Simulation summary

Calculations on a Ga atom (neighbours O at 1.84, 1.85, 1.90 and 1.92 Å; nearest metal Ga at 2.95 Å; 1.72 Å from the defect) at an O vacancy (charge +2; the missing O was bonded to 3 Ga; nearest metals Ga at 1.7 Å, Ga at 2.1 Å, Ga at 2.8 Å, Ga at 3.1 Å and Ga at 3.6 Å) in Ga2O3 in the amorphous state with LAK on r2SCAN geometries (remark: such values missed their lab check; a learned potential made the glass; includes a lasting rearrangement of the glass) yield a quadrupole coupling C_Q of ⁷¹Ga of 17.4 MHz and a field-gradient asymmetry η of 0.71.

With HSE06 on r2SCAN geometries, we obtain for cadmium on the zinc sublattice at a threading edge dislocation with b = 1/3⟨11-20⟩ in zinc oxide in P63mc (Burgers vector 1/3⟨11-20⟩, line along [0001], glide plane (1-100), core structure: 8 ring, one defect per 10.4 Å of line) (remark: the same calculation in r2SCAN missed its lab check in Si) a binding energy to the dislocation (positive if they attract, charge 0) of 0.89 eV.

With HISS, we obtain for the nickel interstitial (Ni(i)) in baddeleyite-type hafnium oxide (total spin moment of 0 μB in the +2 charge state and 1 μB in the +1 charge state) (remark: a lower electronic state was found; such barriers missed their lab check, and real ones can be far lower) a classical capture barrier from the configuration-coordinate curves (electron capture at charge +2) of 0.64 eV and a Marcus capture barrier (electron capture at charge +2) of 0.60 eV.

Calculations on a C atom (in C8H21N3Ta; bonded to N and 3 C) of the adsorbed product of the step N-Ta(NtBu)(NEt2)2* + NH3 → N-Ta(NtBu)(NH2)(NEt2)* + HNEt2 (earlier: Ta(NtBu)(NEt2)3 binds at N-H and loses NEt2 as HNEt2) on (0001)-oriented β-Si3N4 with surface concentrations of 6.0 × 10¹⁴ NH2/cm² and 6.0 × 10¹⁴ NH/cm² (0.67 nm⁻² coverage) with r2SCAN on r2SCAN+rVV10 geometries (remark: the product may have lower forms) yield a Bader charge of C (ground state) of 0.49 e, a Bader charge of C (with the core hole, counting its charge) of -0.65 e and an adsorbate's gain of Bader electrons with the core hole (which overstates the charge transfer) of 0.12.

Calculations on a pair made of a nitrogen dopant on an oxygen site and a silicon dopant on a lanthanum site (NO–SiLa) in hexagonal lanthanum oxide (charge +3, at a 4-fold site of O, C1 symmetry, atom: the defect's N, with 1 O, 1 Si and 2 La as neighbours) with DFT-r2SCAN yield an on-site force constant (stiffest axis, with all other atoms held) of 35.1 eV/Å², an on-site force constant (middle axis, with all other atoms held) of 18.3 eV/Å² and an on-site force constant (softest axis, with all other atoms held) of 3.47 eV/Å².

With ωB97M-V/SMD//B3LYP-D4, we obtain for aqueous-phase Si–N bond breaking by HF in silicon nitride modeled by the Si(NH2)2(OH)-NHSiH3 cluster (no additional explicit H2O molecules, 1 mol/L etchant, associative route) (remark: this method missed its lab check) an electronic energy of the product complex relative to the separated reactants of -102.0 kJ/mol.

Calculations on the gas-phase protolysis W(NH2)3Cl3 + NH3 → W(NH2)4Cl2 + HCl with CCSD(T)//ωB97X-D3(BJ) (remark: the same calculation in ωB97M-V missed its lab check on activation energies; its basis overbinds saddles with such heavy atoms, so the barrier is probably too low) yield a transition-state enthalpy at 298 K (relative to the separated reactants, singlet path, step 2 of 2) of 27.5 kJ/mol.

Calculations on a free-standing (100) slab of polar orthorhombic (Pca21) ZrO2 with 6 cation layers (polar axis c, 1×2 cell, bare, doped with 1 Ta for Zr and 1 N for O per 51 Å² cell, dopants in the middle layers) with r2SCAN+rVV10 (remark: not checked against measurements; the doped film is only metastable) yield a mean change on doping in the bond vectors of cation layer 1 (counted from the surface, mean of both faces) of 0.03 Å, a mean change on doping in the bond vectors of cation layer 2 (counted from the surface, mean of both faces) of 0.07 Å and a mean change on doping in the bond vectors of cation layer 3 (counted from the surface, mean of both faces) of 0.10 Å.

With detailed balance with unit sticking on RPBE//rev-vdW-DF2, we obtain for Ir(C2H4)2Cp adsorbed on Ir(211) (remark: the same calculation in rev-vdW-DF2 missed its lab check on binding energies; an adsorbate's ring lies on the surface, and has nearly left its metal; some starts fell apart, so it may be short-lived) a log10 of the desorption rate constant in s⁻¹ (200 °C) of -7.2, a log10 of the desorption rate constant in s⁻¹ (300 °C) of -2.7 and a log10 of the desorption rate constant in s⁻¹ (400 °C) of 0.4.

Calculations on an O dangling bond (backed by one Si) with F in place of the O near the interface of SiO2 on Si(110) (5.8 Å into the amorphous SiO2 from interface 1) with DFT-HSE06 (remark: one site in one model; not checked against measurements) yield a passivation reaction energy (negative if exothermic) exchanging atoms with F2 molecules and O2 molecules (Fermi level at mid-gap of Si) of -2.91 eV.

With DFT-HSE06, we obtain for a pair made of substitutional sulfur and substitutional tellurium (SSi–TeSi) in silicon (total spin moment of 0 μB in the +2 charge state and 1 μB in the +1 charge state) a mass-weighted displacement ΔQ between the charge states (+2/+1) of 0.50 amu^½ Å and a largest displacement of an atom between the charge states (+2/+1) of 0.03 Å.

With B3LYP-D4/C-PCM, we obtain for aqueous-phase scission of the silicon–oxygen bond in SiF3-OSiH3 (a molecular model for SiO2) by the F⁻ ion (etchant 1 mol dm⁻³, 1 additional explicit solvent water, associative mechanism) (remark: this method missed its lab check; with so few waters the barrier may be far off) a Gibbs energy rise at 25 °C (between the two points that set ωB97M-V's barrier) of 81.8 kJ/mol.

Calculations on an O atom (bonded to 2 In and 2 Zn; 2.53 Å from the defect) at an O vacancy holding one H (charge -1; as H on metal; the missing O was bonded to 3 In and 1 Zn; nearest metals Zn at 1.7 Å, In at 1.9 Å, In at 2.7 Å, Zn at 3.1 Å and In at 3.2 Å) in amorphous phase of In-Ga-Zn-O with 5:1:6 cation stoichiometry with LAK on r2SCAN geometries (remark: such values missed their lab check; a learned potential made the glass; metals trap two of the electrons, and in HSE06 such forms are almost never as stable as charge +1) yield a quadrupole coupling C_Q of ¹⁷O of 2.23 MHz.

Calculations on Si on Ga's site next to a vacancy of Ga in zinc-blende GaAs in F-43m (charge -1, spin 1/2, about C1 symmetry, nucleus: Si with 4 As at 2.35 to 2.41 Å, part of the defect, 4.67 Å from the atom with the most spin) with DD-PBE0 on HSE06 geometries (remark: the isotropic part lacks core polarization) yield an isotropic ²⁹Si hyperfine coupling a of 2.35 MHz and an axial ²⁹Si hyperfine coupling b (A∥ = a + 2b) of 0.12 MHz.

Calculations on MoO2F2 adsorbed on Mo(110) precovered with 10.7 NH per nm² (1.12 nm² cell) with RPBE//rev-vdW-DF2 (remark: the same calculation in rev-vdW-DF2 missed its lab check on clean surfaces; the layer rearranges into a higher form than its reference, and a lower one may exist) yield an adsorption energy (negative if bound) of -0.81 eV.

With DFT-r2SCAN, we obtain for Li on Zn's site next to Li on Zn's site in zinc-blende ZnSe in F-43m (charge 0, Cs symmetry, atom: the defect's Li with the longer distance to its nearest Se, with 3 Se as neighbours) a single-atom (Einstein) wavenumber (stiffest axis, with all other atoms held) of 414 cm-1, a single-atom (Einstein) wavenumber (middle axis, with all other atoms held) of 393 cm-1 and a single-atom (Einstein) wavenumber (softest axis, with all other atoms held) of 192 cm-1.

Calculations on interstitial B in Zn4SeS3 in P-43m (an ordered alloy) with r2SCAN with HSE06 band edges (remark: a lower state may be missing; the host's gap may be too narrow) yield a transition level above valence band (+1/0) of 1.79 eV, a transition level below conduction band (+1/0) of 1.24 eV, a transition level above valence band (0/-1) of 2.60 eV and a transition level below conduction band (0/-1) of 0.43 eV.

With LAK on r2SCAN geometries, we obtain for a Ga atom (bonded to 4 O; 3.61 Å from the defect) at an O vacancy (charge +2; the missing O was bonded to 4 Ga; nearest metals Ga at 2.0 Å, Ga at 2.1 Å, Ga at 2.3 Å, Ga at 2.4 Å and Ga at 3.6 Å) in amorphous Ga-Zn oxide (Ga:Zn = 5:1) (remark: such values missed their lab check; a learned potential made the glass; the sign means little, as η is near 1) a quadrupole coupling C_Q of ⁷¹Ga of 18.8 MHz.

Calculations on an In atom (bonded to 4 O; 2.79 Å from the defect) at interstitial H (charge +1; as a hydroxyl; nearest metals Zn at 2.5 Å, Ga at 2.7 Å, In at 2.8 Å, Zn at 3.0 Å and Zn at 3.1 Å) in amorphous In-Ga-Zn oxide (In:Ga:Zn = 1:3:6) with HSE06 on r2SCAN geometries (remark: such values missed their lab check, which had only other elements; a learned potential made the glass) yield a quadrupole coupling C_Q of ¹¹⁵In of -156 MHz.

Calculations on an N vacancy near the interface of HfO2 on GaN(0001) (3.5 Å into the GaN from interface 2, the N face, (000-1), of GaN against HfO2, at a site bonded to 4 Ga) with DFT-HSE06 (remark: one site in one model; a metastable level; this method missed its lab check) yield a transition level above valence band of amorphous HfO2 (+2/+1) of 1.37 eV, a transition level below conduction band of amorphous HfO2 (+2/+1) of 4.19 eV, a transition level above valence band of GaN (0/-1) of 3.04 eV, a transition level below conduction band of GaN (0/-1) of 0.17 eV, a transition level above valence band of amorphous HfO2 (0/-1) of 3.69 eV and a transition level below conduction band of amorphous HfO2 (0/-1) of 1.87 eV.

Calculations on polar orthorhombic (Pca21) ZrO2 with Mg on 3.12% of the cation sites and Mo on 3.12% of the cation sites (stress-free, one quasi-random Zr30MgMoO64 cell, uniform polarization reversal with the polar and spacer layers swapping roles) with HSE06 on r2SCAN+rVV10 geometries (remark: the band's highest image may be no saddle; another path to the same state is lower) yield a computed band gap (at the transition state) of 3.7 eV.

Calculations on the reaction of H3O⁺(aq) with the SiO2 model cluster Si(OH)F2-OSiH3 that hydrolyzes the Si–O bond (etchant 1 mol dm⁻³, 1 additional explicit solvent water, associative mechanism) with ωB97M-V/C-PCM//B3LYP-D4 (remark: this method missed its lab check; the change with temperature is unreliable; with so few waters the barrier may be far off) yield a log10 of the Eyring rate per bond in s⁻¹ (80 °C, 1 mol/L of etchant) of -3.9 and a log10 of the Eyring rate per bond in s⁻¹ (160 °C, 1 mol/L of etchant) of -2.4.

With DFT-HSE06, we obtain for a vanadium dopant on an aluminum site in magnesium aluminate spinel a distance from the V atom to its nearest neighbour, O (charge +2) of 1.86 Å, a displacement of the V atom from the lattice site (charge +2) of 0.00 Å, a distance from the V atom to its nearest neighbour, O (charge +1) of 1.90 Å, a displacement of the V atom from the lattice site (charge +1) of 0.00 Å, a distance from the V atom to its nearest neighbour, O (charge 0) of 1.99 Å and a displacement of the V atom from the lattice site (charge 0) of 0.00 Å.

Calculations on N on O's site in HfZrO4 in Pc (on the O site with 2 Hf + 2 Zr neighbours at a mean 2.19 Å, net spin 1 μB at charge +6 and 0 μB at charge +5) with HISS (remark: it has rearranged away from the named sites; one charge is never the lowest (negative U); an unsure charge correction; a lower structure may be missing; the host also self-traps holes; from an extrapolated curve; such barriers missed their lab check, and real ones can be far lower) yield a Marcus capture barrier (hole capture at charge +5) of 0.13 eV.

Calculations on a shorted capacitor of wurtzite Al0.67Sc0.33N (0001) on Pt(111) and under W-ended WN(0001) (8 cation planes thick, ordered alloy with zigzag chains of the rarer cation, fcc Pt and NiAs-type WN strained to fit the film, abrupt single-domain model, at the top electrode) with PBEsol with a finer k-mesh on r2SCAN+rVV10 geometries (remark: the same calculation in r2SCAN+rVV10 missed its lab check; includes any change in the interface's bonding) yield a change in the electron barrier on polarization switching (pointing away from the electrode minus toward it) of -0.66 eV.

Calculations on a pair made of a phosphorus dopant on a nitrogen site and a native gallium interstitial (P(N)–Ga(i)) in gallium nitride (N↑ − N↓ equivalent to 0 μB at q = +3 and 1 μB at q = +2, higher-lying local minimum at q = +3) with DD-r2SCAN (remark: one charge is never the lowest (negative U)) yield a mass-weighted displacement ΔQ between the charge states (+3/+2) of 4.63 amu^½ Å and a largest displacement of an atom between the charge states (+3/+2) of 0.35 Å.

Calculations on an osmium dopant on a tin site (OsSn) in rutile tin dioxide (most stable configuration of each charge state) with DD-r2SCAN (remark: the supercell may bias an open shell's anisotropy; not checked against measurements) yield a lowest principal value of the elastic dipole (positive if it expands the crystal) (charge +1, Fermi level at the valence band top) of -8.5 eV, a middle principal value of the elastic dipole (positive if it expands the crystal) (charge +1, Fermi level at the valence band top) of -6.0 eV and a highest principal value of the elastic dipole (positive if it expands the crystal) (charge +1, Fermi level at the valence band top) of -3.5 eV.

With HSE06 band edges on the r2SCAN+rVV10 line-up, we obtain for an orthorhombic (Pca2_1) ZrO2(001) ferroelectric capacitor with Mo-terminated MoN(0001) electrodes at zero bias (8 cation layers, mismatch taken up by straining the NiAs-type MoN, abrupt interfaces, no domain walls, P = 0 taken at cubic fluorite) (remark: this method missed its lab check; the electrode is strained by up to 7.6%) an electron barrier (interface that the polarization points away from) of 1.53 eV, an electron barrier (interface that the polarization points toward) of 2.45 eV, a hole barrier (interface that the polarization points away from) of 4.02 eV and a hole barrier (interface that the polarization points toward) of 3.10 eV.

Calculations on a random O atom in amorphous In-Ga mixed oxide with a molar In-to-Ga ratio of 2:1 (undefected) with r2SCAN with half a core hole (remark: such values missed their lab check; a learned potential made the glass) yield an onset of the O K-edge absorption (where the cross-section reaches 0.25 Mb, with 1 eV broadening, calibrated to ZnO's measured peak, mean over 64 sites) of 531.84 eV, an onset of the O K-edge absorption (where the cross-section reaches 0.25 Mb, with 1 eV broadening, calibrated to ZnO's measured peak, lowest of 64 sites) of 530.31 eV, an onset of the O K-edge absorption (where the cross-section reaches 0.25 Mb, with 1 eV broadening, calibrated to ZnO's measured peak, highest of 64 sites) of 533.15 eV, a scatter (1σ) of the onset of the O K-edge absorption (over 64 sites) of 0.54 eV, an onset of the O K-edge absorption (where the cross-section reaches 0.25 Mb, with 1 eV broadening, calibrated to ZnO's measured peak, mean over the 10 sites where it's bonded to 2 In and 1 Ga) of 531.70 eV and an onset of the O K-edge absorption (where the cross-section reaches 0.25 Mb, with 1 eV broadening, calibrated to ZnO's measured peak, mean over the 10 sites where it's bonded to 2 In and 2 Ga) of 532.41 eV.

With RPBE//rev-vdW-DF2, we obtain for the reaction Ru(dmbd)(CO)2* → Ru(dmbd)(CO)* + CO* on Ru(10-15) (dmbd: 2,3-dimethylbutadiene) (remark: a bond is so stretched that an adsorbate may be little more than its pieces; the path may not begin at the reactant's pose; no saddle, as the path falls straight to the products; the top lies below the separated reactants or products) an energy of the proposed path's top above the adsorbed reactant of -0.14 eV.

Calculations on AlCpI2 adsorbed on Al-terminated Ni2Al3(10-11) with RPBE//rev-vdW-DF2 (remark: the same calculation in rev-vdW-DF2 missed its lab check on binding energies; an adsorbate's ring lies on the surface, and has nearly left its metal; some starts fell apart, so it may be short-lived) yield a harmonic free energy of adsorption at 10 Pa (200 °C) of 0.14 eV, a harmonic free energy of adsorption at 10 Pa (300 °C) of 0.45 eV and a harmonic free energy of adsorption at 10 Pa (400 °C) of 0.76 eV.

Calculations on a struck N lattice atom in disilicon dinitride oxide (sinoite phase, lattice parameters c < b < a, knock-on atom bound to 3 Si, supercell of 200 atoms at 0 K, launched with 29.7 eV in the [0.71 -0.33 1] direction, 32° from head-on toward a bonded neighbour, Si atom 1.4 Å ahead and 0.9 Å off the launch line, single run) with r2SCAN molecular dynamics yield a potential energy over the perfect crystal's (at 2.78 fs) of 6.62 eV, a potential energy over the perfect crystal's (at 3.93 fs) of 11.40 eV, a potential energy over the perfect crystal's (at 5.16 fs) of 12.73 eV, a potential energy over the perfect crystal's (at 8.13 fs) of 9.32 eV, a potential energy over the perfect crystal's (at 12.14 fs) of 12.56 eV and a potential energy over the perfect crystal's (at 17.37 fs) of 14.81 eV.